Calculations on gaseous TaI2 (name: tantalum diiodide) with ωB97M-V//ωB97X-D3(BJ) (remark: a ground state's spin is unsure) yield a Ta 6s component of the MO hosting the attached electron after geometry relaxation of the anion of 53 %, a Ta 5d component of the MO hosting the attached electron after geometry relaxation of the anion of 44 % and a r_rms of the extra electron's orbital in the relaxed anion of 2.0 Å.